LiO2Cl (P42/ncm), sheet, 2 layers | MVS | ionization energy 5.01 eV
monoclinic lithium tantalum oxide (Li2TaO3) (C2/m, no. 12), (010)-oriented surface, 8.8 Å film | TASK | ionization energy 3.72 eV
(100) tetragonal As2GaIn2Sb surface (I-4m2, no. 119), 10.7 Å film | HSEsol | ionization energy 4.93 eV
AsSe2 (C2), sheet, 2 layers | TASK (remark: doubtful) | ionization energy 5.33 eV
In5NP3As (R3m), (11-20) surface, 8.1 Å film | DFT-PBEsol | ionization energy 5.22 eV
monoclinic magnesium gold fluoride (MgAu2F8) (C2/m, no. 12), 2D form, 2 layers | r2SCAN+rVV10 | ionization energy 8.41 eV
monoclinic Fe2P2O7 (ferrous pyrophosphate) (C2/m, no. 12), (010)-oriented surface, 8.0 Å film | optPBE-vdW (remark: doubtful: the cells may differ in a second way, such as a distortion that only some of them made, so their differences needn't come from the stated change) | ionization energy 4.62 eV
Sb2SeTe2 (P21/m), sheet, 2 layers | DFT (LDA) | ionization energy 5.11 eV